## LaGd₃Y₄Bi₄ (space group C2/m, no. 12)
HSE06 results
volume: 30.2 Å³/atom

## Cs₃PS₃ (space group R3m, no. 160)
SevenNet-l3i5 (machine-learned potential) results
energy of formation: -0.95 eV/atom

## CaLaIrCu (space group P3m1)
r2SCAN results
resistivity times mean free path, ρλ (in the basal plane): 35.97 10⁻¹⁶ Ω m²
resistivity times mean free path, ρλ (along c): 9.385 10⁻¹⁶ Ω m²

## Ba₂SrBi₂ (space group P-3m1, no. 164)
PET-OMat-S+D3(BJ) (machine-learned potential) results
shear modulus (Hill average): 10.00 GPa
Young's modulus (Hill average): 26.47 GPa
elastic constant C11: 39.50 GPa
elastic constant C12: 21.96 GPa
elastic constant C13: 16.93 GPa
elastic constant C33: 36.36 GPa

## NaLiS (space group F-43m, no. 216)
mBEEF results
energy of formation: -1.33 eV/atom

## Nb₂Zn (space group I4/mmm, no. 139)
MS2 results
density of states within about 0.2 eV of the Fermi level: 0.845 states/eV per atom
mean Fermi velocity: 2.923 10⁵ m/s

## Bi₄Se₄IBr₂Cl (space group Cm, no. 8)
HSE06+D3(BJ) results
volume: 30.8 Å³/atom

## SiC (silicon carbide) (space group P3m1, no. 156), +3% biaxial strain in the (11-20) plane
WC results
lowest optical phonon at the zone centre (negative if imaginary): 160.1 cm⁻¹

## HRhS₂ (space group Pmn2₁, no. 31), -2% biaxial strain in the (010) plane
rVV10 results
lowest optical phonon at the zone centre (negative if imaginary): 94.99 cm⁻¹

## Sc₂GeTe₄ (space group C2/m, no. 12)
revPBE0 results
computed band gap: 1.24 eV

## HfTiSe2Te2 (space group Pm)
r2SCAN+D3(BJ) results
lattice constant a: 6.457 Å
lattice constant b: 3.757 Å
lattice constant c: 6.509 Å
density: 6.725 g/cm³
mean distance to the nearest neighbour: 2.654 Å
β of the conventional cell: 90.03 °

## ZrNb₅ (space group C2/m, no. 12)
PBEsol results
lowest optical phonon at the zone centre (negative if imaginary): 108.2 cm⁻¹

## B2AsSb (space group P-4m2), +4.5% shear strain between [100] and [001]
PET-OMat-S (machine-learned potential) results
energy relative to the unstrained cell: 11.25 meV/atom
shear stress: 4.861 GPa

## cubic cesium calcium chloride
HSE06 results
computed smallest direct gap: 6.919 eV

## Sc6LiCd2Ga3 (space group Immm)
r2SCAN+rVV10 results
density of states within about 0.4 eV of the Fermi level: 0.661 states/eV per atom

## TaAlSn (space group Imma, no. 74)
vdW-DF-cx results
remark: doubtful: it includes the strain energy of another functional's geometry
energy of formation: 0.09 eV/atom

## MnBeGeSiAs₄ (space group I-4, no. 82)
PBEsol results
volume: 20.7 Å³/atom

## In4NP2As (space group Pm)
PBEsol results
computed band gap: 0.00 eV

## AgGeSeS2 (space group C2/m), +3% biaxial strain in the (001) plane
rVV10 results
lowest optical phonon at the zone centre (negative if imaginary): 24.76 cm⁻¹

## CdZn₂Se₂S (space group Cc, no. 9)
LDA results
hole mass (harmonic mean over directions): 0.223 m_e

## Ga₂AlAs₃ (space group P-3m1, no. 164)
WC results
energy of formation: -0.12 eV/atom

## Cs3Ga3SbAs2H3 (space group R3)
r2SCAN results
volume: 25.8 Å³/atom

## K₂GeH₆ (space group Fm-3m, no. 225), on the lattice of K2SiH6
HSE06 results
computed band gap: 1.93 eV

## Ta2TiRh9 (space group P-3m1)
PBEsol results
remark: without LO-TO splitting
top optical phonon: 263 cm-1